compound	space group	functional	result
Ca2Pt9B5	P3m1	r²SCAN	density 12.87 g/cm³; cohesive energy 5.95 eV/atom; states at Fermi level 0.40 per eV per atom
τ-Ti3Ni20B6	-	r²SCAN	density 8.09 g/cm³; energy above competing phases -20 meV/atom; cohesive energy 5.40 eV/atom; states at Fermi level 0.72 per eV per atom